According to r2SCAN, N1 Ti1 in Fm-3m, #225 (strained along the (110) plane normal, no lateral cell relaxation) (remark: run without spin, though a magnetic state lies lower at the highest stress) has an interatomic distance of the most elongated Ti-N neighbor pair at 0% strain in tension of 2.116 Å, an interatomic distance of the most elongated Ti-N neighbor pair at 1.2% strain in tension of 2.128 Å, an interatomic distance of the most elongated Ti-N neighbor pair at 3% strain in tension of 2.148 Å and an interatomic distance of the most elongated Ti-N neighbor pair at 6% strain in tension of 2.180 Å.